First-principles data

| formula | space group | case | functional | remark | result |
|---|---|---|---|---|---|
| Al$_{4}$SnFe$_{7}$ | #164 | - | HSE | - | mean density of states in a window of roughly ±0.4 eV centred on E$_{F}$ 0.275 states/eV per atom; electron spin polarization in an energy window around E$_{F}$ -36.31 %; largest atomic spin magnetic moment 3.021 μB |
| BiS$_{2}$ (bismuth disulfide) | #12 | under an applied pressure of 1 GPa | GGA-PBEsol | - | electron band mass 0.32 m_e |
| Ti$_{2}$ZrS | #63 | - | GGA-PBEsol | - | lowest q = 0 optical phonon frequency ν$_{opt}$ (minus sign if imaginary) 122.5 cm-1 |
| Al$_{2}$CO (aluminum monoxycarbide) | #166 | - | PBEsol0 | - | computed lowest direct bandgap 2.419 eV |
| Al$_{6}$Cu$_{2}$CoRu | #156 | - | HSE | - | computed E$_{gap}$ 0.00 eV |
| LuNb2Al4 | I4/mmm | +3% biaxial strain in the (001) plane | AM05 | - | mean density of states in a window of roughly ±0.2 eV centred on E$_{F}$ 0.559 states/eV per atom |
| HfAc$_{2}$N$_{2}$O$_{2}$ | #139 | - | mBEEF | doubtful | harmonic mean of the directional hole effective masses 0.375 m_e |
| NbYPb$_{2}$O$_{6}$ | #12 | - | vdW-DF-cx | doubtful: it includes the strain energy of another functional's geometry | E$_{form}$ -2.53 eV atom⁻¹ |